Simulation summary

At the r²SCAN level, an O atom (neighbours Ga at 1.83 Å (which has 4 O), Zn at 2.03 Å (4 O), In at 2.08 Å (4 O); 2.61 Å from the defect) at interstitial H (charge -1; as H on metal; nearest metals Zn at 1.7 Å, In at 2.1 Å, Zn at 2.9 Å, In at 2.9 Å and Ga at 3.3 Å) in amorphous InGaZnO4 of low density (4.75 g/cm³) (remark: such values missed their lab check; a learned potential made the glass; usually not the lowest form at this charge) shows a nuclear quadrupole coupling constant C_Q of ¹⁷O of 5.32 MHz and a η (EFG) of 0.36. According to PBEsol on rescaled r2SCAN geometries, a free-standing 0.94 nm thick (10-10) film of Ru (P63/mmc) (8 atomic layers, both faces Ru-terminated and cut 0.78 Å above the next layer) (remark: this method missed its lab check on elements' work functions) has a WF of 4.84 eV. According to HSE, a P_O center in corundum (Al2O3) (μ_tot(q = +5) = 0 μB, μ_tot(q = +4) = 1 μB) (remark: it has rearranged away from the named sites; an unsure charge correction; such values missed their lab check) has a PL band width W(0 K) for electron capture by the +5 state of 0.69 eV. According to PBEsol on r2SCAN geometries, an Mo atom inserted into amorphous HfAl2O5 (charge state +2, EF at midgap, averaged over the lowest-energy site of each cell) (remark: not checked against measurements; a learned potential made the glass; the glass settled further in some cells) has a solution energy relative to bulk Mo of 3.20 eV and a solution energy (atomic Mo reference) of -3.92 eV. At the r²SCAN level, an O atom (bonded to 1 In, 1 Ga and 1 Zn at 1.85 to 2.17 Å) in amorphous 1:3:2 indium-gallium-zinc oxide (melt-quench model no. 7, without defects) (remark: such values missed their lab check; a learned potential made the glass) shows a nuclear quadrupole coupling constant C_Q of ¹⁷O of 3.38 MHz and a η (EFG) of 0.35. According to transition-state theory on optB88-vdW//r2SCAN+rVV10, the reaction [C2H3O2]* + Ru(PhEt)(Et-chd) → [C2H3O2]Ru(PhEt)* + Et-chd (Ru(PhEt)(Et-chd) = (1-ethyl-1,4-cyclohexadiene)(ethylbenzene)ruthenium) at a full inhibitor layer of acetic acid (bound by AcOH + OH* → C2H3O2* + H2O; 3.4 per nm²), less one molecule per cell, on amorphous SiO2 surface with an OH density of 4.1 nm⁻² (1.45 nm² surface unit cell, gas-phase pressure of 10 Pa) (remark: not checked against measurements; crowded by its periodic images; from a constrained structure, not a true saddle; one patch of a glass that a learned potential made; the products lie above the transition state; the slab has a lower form; with estimated vibrations) has a log k (base 10, k in s⁻¹) for the surface reaction from the adsorbed state at 250 °C of -11.2. According to transition-state theory on rev-vdW-DF2//r2SCAN+rVV10, the reaction AlMe2(OiPr) → AlMe(OiPr)* + Me* (AlMe2(OiPr) = isopropoxodimethylaluminium) on amorphous HfO2 surface with an OH density of 6.7 nm⁻² (1.19 nm² surface unit cell, gas-phase pressure of 10 Pa) (remark: this method missed its lab check on sticking probabilities; includes a rearrangement of the surface; one patch of a glass that a learned potential made; with estimated vibrations) has a log k (base 10, k in s⁻¹) for the surface reaction from the adsorbed state at 250 °C of 5.2. At the rev-vdW-DF2//PBE0-D3(BJ) level, the gas-phase reaction AlCpI2 → AlI2 + Cp (remark: not checked against measurements) shows a reaction enthalpy ΔrH at T = 298 K of 289.3 kJ mol⁻¹.